DFT results

clean Mo(110), reaction benzaldehyde → C7H5O* + H* (by C-H scission), 1.12 nm² cell
functional: optB88-vdW//r2SCAN+rVV10
remark: r2SCAN+rVV10 missed its lab check on barriers
surface reaction barrier starting from the adsorbed state: 0.70 eV
apparent barrier (transition state vs. separated reactants): -3.24 eV

clean Ru(0001), full inhibitor layer of butylsilane (bound by SiH3(nBu) → SiC4H10* + H2), 1.57 nm² cell, 6.3 molecules per nm²
functional: r2SCAN+rVV10
remark: some protons have moved
maximum opening diameter after the weakest-bound molecule is lost: 0.6 angstrom
covered area fraction (van der Waals spheres): 1
diameter of the largest gap in the layer: 0.0 angstrom
mean height of the topmost atoms of the molecules above the surface: 7.8 angstrom

charge-compensated Nb-doped polar orthorhombic Hf0.5Zr0.5O2 (Pca2_1) with Nb on 12.5% and vacancies on 3.12% of the cation sites, stress-free, one quasi-random Zr14Hf13Nb4O64 cell, uniform polarization reversal with oxygen crossing the cation planes, through Pbcm
functional: r2SCAN+rVV10
remark: not checked against measurements
polarization switching barrier: 146.8 meV per formula unit
energy difference between the reversed and initial states at fixed dopant positions: 1.9 meV per formula unit
spontaneous polarization Ps (half the switched charge along c): 67.1 μC cm⁻²

tetragonal (P42/nmc) ZrO2 with Ce on 6.25% of the cation sites, clamped to the polar phase's (001) plane at -3% biaxial strain, in its own lowest orientation, one quasi-random Zr30Ce2O64 cell
functional: r2SCAN
remark: the same calculation in r2SCAN+rVV10 missed its lab check
mean static relative permittivity at constant strain: 43.5
out-of-plane static k value at fixed strain (4-fold axis perpendicular to the film plane): 18.7
smallest principal static relative permittivity, strain-clamped: 18.7
middle principal static relative permittivity at fixed strain: 49.1
highest principal component of the static clamped-strain permittivity: 62.8

zincblende gallium monophosphide, gallium–phosphorus divacancy, in its lowest form at each charge
functional: HSE06
remark: not checked against measurements
(+1/0) charge transition level above the VBM at -1.5% hydrostatic volume change: 0.349 eV
(+1/0) charge transition level above the VBM at +1.5% hydrostatic volume change: 0.408 eV
thermodynamic transition level +1/0 above the valence band edge for +2% biaxial strain on (001), in the most stable defect orientation: 0.344 eV
thermodynamic transition level (+1/0) relative to the valence band maximum, uniaxial stress along [110] giving -1% strain, energetically preferred orientation: 0.317 eV
thermodynamic transition level (+1/0) relative to the valence band maximum, uniaxial stress along [110] giving +1% strain, energetically preferred orientation: 0.377 eV

HfCl4 adsorption on chlorinated rutile-phase TiO2(110) (2.6 Cl_t and 2.6 Cl_br per nm²), coverage 0.87 per nm², intact
functional: r2SCAN+rVV10
net Bader charge of the adsorbate: 0.10 e
adsorbate-induced shift of the vacuum level: 0.67 eV

perovskite GdScO3, (001) film at -1% biaxial strain, space group P21/m, pseudocubic axes a ≤ b
functional: LDA
remark: the same calculation in r2SCAN+rVV10 missed its lab check; r2SCAN+rVV10 missed a lab check of how strain shifts anatase's soft mode
soft-mode frequency along the a axis: 176 cm-1
soft-mode frequency along the b axis: 136 cm-1
soft phonon frequency for polarization along c: 176 cm-1
soft-mode fraction of the ionic dielectric tensor component ε_ion,aa: 0.24
soft-mode dielectric strength normalised to the sum over all polar phonons (E ∥ b): 0.55
soft-mode share of the c-axis lattice permittivity: 0.31

gaseous WCp(CO)2, name: dicarbonyl(cyclopentadienyl)tungsten
functional: ωB97M-V//ωB97X-D3(BJ)
remark: a ground state's spin is unsure
electronic energy of the S = 1/2 state relative to the S = 3/2 state: 0.08 eV

F on O's site in amorphous In-Ga oxide (In:Ga = 1:1), at an O site originally bonded to Ga at 1.85 Å, Ga at 1.88 Å, Ga at 2.04 Å, Fermi level at the conduction band minimum, against ½F2 and ½O2
functional: HSE06 (relaxed in HSE06)
remark: a learned potential made the glass; not checked against measurements; one site in one model
defect formation energy, q = -1: 1.97 eV

SiCl2(CH3)2 on the (111) surface of iridium
functional: detailed balance with unit sticking on rev-vdW-DF2
remark: this method missed its lab check on binding energies
log10 k_des (s⁻¹) at 200 °C: 10.6
log10 k_des (s⁻¹) at 300 °C: 11.5
log10 k_des (s⁻¹) at 400 °C: 12.1

gas-phase reaction ZrI4 + H2O → ZrI3(OH) + HI
functional: transition-state theory on ωB97M(2)//PBE0-D3(BJ)
remark: not checked against measurements; the barrier from the reactants' complex may be much higher
decadic logarithm of the rate per molecule (s⁻¹) at T = 200 °C with 100 Pa of the co-reactant: 0.0
decadic logarithm of the rate per molecule (s⁻¹) at T = 300 °C with 100 Pa of the co-reactant: 0.6
decadic logarithm of the rate per molecule (s⁻¹) at T = 400 °C with 100 Pa of the co-reactant: 1.1

m-zirconium(IV) oxide, Rh substitutional on Zr, net spin 1 μB at charge -2 and 0 μB at charge -3
functional: r2SCAN
remark: one charge is never the lowest (negative U); the host also self-traps holes; from an extrapolated curve; such barriers missed their lab check, and real ones can be far lower
classical hole trapping barrier from configuration-coordinate potential energy curves, defect charge -3 before capture: 1.81 eV

a-In–Ga–Zn–O with cation ratio In:Ga:Zn = 10:1:1, Zn atom (neighbours O at 1.95, 1.98, 2.00 and 2.08 Å; H at 1.75 Å; nearest metal In at 3.07 Å; 1.75 Å from the defect) at interstitial H (charge 0; as H on metal; nearest metals Zn at 1.7 Å, In at 2.2 Å, In at 2.8 Å, In at 3.0 Å and Ga at 3.2 Å)
functional: LAK on r2SCAN geometries
remark: a learned potential made the glass; the structure isn't a minimum in HSE06; this form is never the stable one in HSE06
Ns↑ − Ns↓ in the atom's PAW sphere: -0.009 electrons
l = 1 projected spin population in the atom's PAW augmentation sphere: -0.002 electrons
d-orbital spin population in the atom's PAW sphere: 0.082 electrons

F_O in amorphous In-Zn oxide (In:Zn = 1:2), at an O site originally bonded to Zn at 1.88 Å, Zn at 1.92 Å, Zn at 1.94 Å, Zn at 2.12 Å
functional: HSE06
remark: a learned potential made the glass; not checked against measurements; one site in one model
Ec − ε(+/-): -1.26 eV

SiF3N(CH3)2* dissociation to N(CH3)2* + SiF3* on Mo3Si(110)-Si
functional: r2SCAN+rVV10//rev-vdW-DF2
remark: not checked against measurements
reaction energy relative to isolated adsorbed species, without coadsorbate interactions: -0.29 eV

wurtzite Al0.67Sc0.33N with B on 16.7% of the cation sites, (0001) film at +2% biaxial strain, one quasi-random Al24Sc16B8N48 cell
functional: r2SCAN+rVV10
average QTAIM atomic charge of Al: 2.49 e
average QTAIM atomic charge of Sc: 1.90 e
average QTAIM atomic charge of B: 2.25 e
average QTAIM atomic charge of N: -2.25 e

Sc-substituted wurtzite GaN (25% of all cation sites) with neighboring c-plane cation layers filled one by one, stress-free, Ga36Sc12N48 cell, single domain
functional: HSE06
remark: the same calculation in r2SCAN+rVV10 missed its lab check
piezoelectric coefficient d33: 3.6 pm/V
piezoelectric coefficient d31: -1.6 pm/V
piezoelectric coefficient d15: -6.5 pm/V
substrate-clamped piezoelectric response d33,f along c: 2.48 pm/V

(H2)_i in a-GaZnO (Ga:Zn = 1:5), mean over sites beside voids
functional: r2SCAN + transition-state theory
remark: a learned potential made the glass; not checked against measurements
decimal logarithm of the lowest-barrier H2 hopping rate per second at 100 °C, charge 0: 1.2
decimal logarithm of the lowest-barrier H2 hopping rate per second at 250 °C, charge 0: 4.4
decimal logarithm of the lowest-barrier H2 hopping rate per second at 400 °C, charge 0: 6.1

a-SiO2 slab with a surface OH concentration of 4.1 per nm², reaction O-H* + SiH3(NiPr2) → O-SiH2(NiPr2)* + H2 (first ligand exchange), 1.45 nm² cell
functional: transition-state theory on r2SCAN+rVV10
remark: this method missed its lab check on barriers; one patch of a glass that a learned potential made
log10 k for the surface reaction of the adsorbed reactant (k in s⁻¹, 100 °C): -5.9
log10 k for the surface reaction of the adsorbed reactant (k in s⁻¹, 200 °C): -1.9
log10 k for the surface reaction of the adsorbed reactant (k in s⁻¹, 300 °C): 0.7
log10 k for the surface reaction of the adsorbed reactant (k in s⁻¹, 400 °C): 2.5

gas-phase reaction V(NtBu)Me3 → V(NtBu)Me2 + Me
functional: a collision-limit estimate on r2SCAN-D4//PBE0-D3(BJ)
remark: not checked against measurements
upper bound on log10(k∞/s⁻¹) at 200 °C: -8.6
upper bound on log10(k∞/s⁻¹) at 300 °C: -3.9
upper bound on log10(k∞/s⁻¹) at 400 °C: -0.6

isolated Al2O3(100) slab of 6 cation layers built from the θ phase (C2/m), indexed on a 11.8 × 2.9 × 5.6 Å cell, 2×1 cell, with 5 H2O taken up on each face per 33 Å² cell
functional: r2SCAN on r2SCAN+rVV10 geometries
remark: not checked against measurements; some molecules are loosely bound and turn easily; sensitive to the arrangement of H
magnitude of the vacuum-level step across the film: 0.03 eV

InGaZnO4 with an amorphous structure, Zn atom (bonded to 4 O; 3.37 Å from the defect) at an O vacancy (charge 0; the missing O was bonded to 1 In and 2 Ga; nearest metals Ga at 1.6 Å, Ga at 1.8 Å, In at 2.3 Å, Zn at 2.9 Å and Zn at 3.0 Å)
functional: HSE06 on r2SCAN geometries
remark: such values missed their lab check; a learned potential made the glass; the sign means little, as η is near 1
⁶⁷Zn C_Q: -31.1 MHz

H2O2-mediated Ge–O bond scission in the GeO2 model cluster Ge(OH)3-OGe(OH)3 in water without cleavage of the etchant's O–O bond, 3 further explicit waters, etchant at 1 mol/L, associative path
functional: ωB97M-V/SMD//B3LYP-D4
remark: this method missed its lab check
electronic energy change on forming the reactant complex from the isolated reactants: -65.0 kJ mol⁻¹
relative electronic energy of TS1 (Ge–O formation and H transfer, separated reactants set to zero): -29.8 kJ mol⁻¹
electronic energy ΔE of the first intermediate (an adduct) with the separated reactants as zero: -32.1 kJ mol⁻¹
electronic energy of TS2 (H transfer) relative to the separated reactants: -21.4 kJ mol⁻¹
ΔE_elec of INT2 (adduct) vs. separated reactants: -25.0 kJ mol⁻¹
electronic energy of the third transition state (Ge–O bond breaking) with respect to the separated reactants: -29.7 kJ mol⁻¹

gas-phase reaction Ga(OMe)3 → Ga(OMe)2 + OMe
functional: ωB97M-V//PBE0-D3(BJ)
remark: not checked against measurements
bond dissociation enthalpy, ΔH_298: 354.0 kJ mol⁻¹
G(products) − G(reactants) at 298 K and 1 bar: 303 kJ mol⁻¹
G(products) − G(reactants) at 500 K and 1 bar: 267 kJ mol⁻¹
G(products) − G(reactants) at 700 K and 1 bar: 231 kJ mol⁻¹